First-principles data

Task: estimate the r²SCAN+rVV10 result for the (100) surface of rock salt (Fm-3m) AlN (with water at a chemical potential of -1.0 eV from a free molecule's energy at 0 K, lowest termination found) (remark: this method missed its lab check).
Answer: γ 0.29 J/m^2